## Ag1 Li1 S1 (space group #216)
PET-OMAD-S (machine-learned potential) results
incompressibility: 55 GPa